DFT results

Within r2SCAN+rVV10, antipolar orthorhombic (Pbca) ZrO2 with Y on 6.25% of the cation sites and compensating vacancies on 1.56% of the O sites, with the dopants filling adjacent cation planes in turn, normal to the polar phase's c axis (Zr₃₀Y₂O₆₃ supercell, zero stress) (remark: not checked against measurements) is found to have an energy relative to the polar Pca21 phase of -11.7 meV per formula unit. Within HSE06 on r2SCAN+rVV10 geometries, Ta-doped antipolar o-ZrO₂ (Pbca) with 12.5% Ta and 3.12% compensating vacancies, both as fractions of the cation sites (stress-free, Zr₂₇Ta₄O₆₄ SQS supercell, one configuration) (remark: not checked against measurements) is found to have an energy relative to the polar Pca21 phase of -6.6 meV per formula unit. oxygen-deficient antipolar Pbca Hf₀.₅Zr₀.₅O₂ with cation fractions of 12.5% Gd and 6.25% Ti compensated by vacancies at 3.12% of the oxygen positions (stress-free, Hf₁₃Zr₁₃Gd₄Ti₂O₆₂ SQS supercell, one configuration) was studied in DFT (LDA) (remark: not checked against measurements; the polar phase is strongly distorted), where its energy relative to the polar Pca21 phase equals 2.1 meV per formula unit. Within DFT (LDA), tetragonal (P42/nmc) HfO2 with Ca on 3.12% of the cation sites, compensating vacancies on 1.56% of the O sites and uncompensated vacancies on 1.56% of the O sites (stress-free, one quasi-random Hf31CaO62 cell) (remark: the same calculation in r2SCAN+rVV10 missed its lab check; the tetragonal cell is distorted, and is tetragonal only on average) is found to have an energy relative to the polar Pca21 phase of 42.3 meV per formula unit. non-polar orthorhombic (Pbcn) HfO2 with Pb on 3.12% of the cation sites and compensating vacancies on 1.56% of the O sites (stress-free, one quasi-random Hf31PbO63 cell) was studied in r2SCAN+rVV10 (remark: not checked against measurements), where its energy relative to the polar Pca21 phase equals 71.4 meV per formula unit. non-polar orthorhombic (Pbcn) HfO2 with Al on 12.5% of the cation sites and compensating vacancies on 3.12% of the O sites, with the dopants clustered on neighbouring sites (Hf₂₈Al₄O₆₂ supercell, zero stress) was studied in DFT-PBEsol (remark: not checked against measurements), where its energy relative to the polar Pca21 phase equals 37.0 meV per formula unit. m-phase ZrO₂ (P21/c), Nb dopant at 12.5% of cation sites, compensating cation vacancies at 3.12% of cation sites (stress-free, Zr₂₇Nb₄O₆₄ SQS supercell, one configuration) was studied in r2SCAN+rVV10 (remark: not checked against measurements), where its energy relative to the polar Pca21 phase equals -43.3 meV per formula unit. Within DFT-PBEsol, antipolar o-Hf₀.₅Zr₀.₅O₂ (Pbca) with Ge substituted at 6.25% of the cation sites (stress-free, Hf₁₅Zr₁₅Ge₂O₆₄ SQS supercell, one configuration) (remark: not checked against measurements) is found to have an energy relative to the polar Pca21 phase of 8.1 meV per formula unit. Within DFT-PBEsol, Pbca ZrO₂ doped with 3.12% Si on the cation sublattice plus 1.56% uncompensated vacancies on the O sublattice (stress-free, Zr₃₁SiO₆₃ SQS supercell, one configuration) (remark: not checked against measurements) is found to have an energy relative to the polar Pca21 phase of -0.9 meV per formula unit. Within DFT-PBEsol, antipolar Pbca HfO₂ with a cation-site Y fraction of 6.25% and O-site vacancy fractions of 1.56% compensating plus 1.56% uncompensated (stress-free, Hf₃₀Y₂O₆₂ SQS supercell, one configuration) (remark: not checked against measurements) is found to have an energy relative to the polar Pca21 phase of -6.4 meV per formula unit. Within DFT-r2SCAN, aluminum and silicon co-doped monoclinic Hf₀.₅Zr₀.₅O₂ (P21/c) on 12.5% and 6.25% of cation sites respectively, with 3.12% of O sites vacant for charge compensation (stress-free, Hf₁₃Zr₁₃Al₄Si₂O₆₂ SQS supercell, one configuration) (remark: not checked against measurements; the polar phase is strongly distorted) is found to have an energy relative to the polar Pca21 phase of -96.9 meV per formula unit. aluminum and gadolinium co-doped monoclinic ZrO₂ (P21/c) on 6.25% and 6.25% of cation sites respectively, with 3.12% of O sites vacant for charge compensation (stress-free, Zr₂₈Al₂Gd₂O₆₂ SQS supercell, one configuration) was studied in DFT-r2SCAN (remark: not checked against measurements; a more distorted form of the stress-free polar phase is lower), where its energy relative to the polar Pca21 phase equals -46.7 meV per formula unit. Within r2SCAN+rVV10, tetragonal ZrO₂ in P42/nmc with Ga at 3.12% and Sc at 3.12% of the cation sites and O vacancies at 1.56% of the O sites for charge neutrality (stress-free, Zr₃₀GaScO₆₃ SQS supercell, one configuration) (remark: this method missed its lab check) is found to have an energy relative to the polar Pca21 phase of 2.0 meV per formula unit. Within DFT-r2SCAN, t-phase ZrO₂ (P42/nmc) with 9.38% Ba (cation-site basis) and 4.69% compensating O vacancies (O-site basis) (stress-free, Zr₂₉Ba₃O₆₁ SQS supercell, one configuration) (remark: the same calculation in r2SCAN+rVV10 missed its lab check; the polar phase is strongly distorted; the tetragonal cell is distorted, and is tetragonal only on average) is found to have an energy relative to the polar Pca21 phase of -48.3 meV per formula unit. Within DFT-PBEsol, (Ta, N)-codoped Hf₀.₅Zr₀.₅O₂ in the antipolar Pbca structure (3.12% cation and 1.56% anion substitution, respectively) (stress-free, Zr₁₆Hf₁₅TaO₆₃N SQS supercell, one configuration) (remark: not checked against measurements) is found to have an energy relative to the polar Pca21 phase of -12.4 meV per formula unit. oxygen-deficient antipolar Pbca HfO₂ with cation fractions of 3.12% Y and 3.12% Gd compensated by vacancies at 1.56% of the oxygen positions (stress-free, Hf₃₀YGdO₆₃ SQS supercell, one configuration) was studied in DFT-PBEsol (remark: not checked against measurements), where its energy relative to the polar Pca21 phase equals -11.7 meV per formula unit.